| Compound | Symmetry | System | Theory | Computed band gap [eV] |
|---|---|---|---|---|
| V2AlO | P63/mmc | - | HSE12 | 0.00 |
| Cu4SnSb | C2/m | using the Au4SnSb cell parameters | r²SCAN | 0.00 |
| IO2F (iodyl fluoride) | Cc | (010) in-plane biaxial strain of +1% | TASK | 3.24 |
| BaCu4As2 | Cmmm | +1.2% biaxial strain in the (100) plane | HSE | 0.00 |
| 3R-molybdenum disulfide | R3m | +2% [0001] uniaxial strain | r2SCAN+rVV10 | 1.12 |
| InGaTe3 | P21/m | - | optB88-vdW | 0.00 |
| BaEu4La | P4/mmm | - | r²SCAN | 0.00 |
| CsAgCdO2 | C2/m | using the CsNaCdO2 cell parameters | HSE | 1.37 |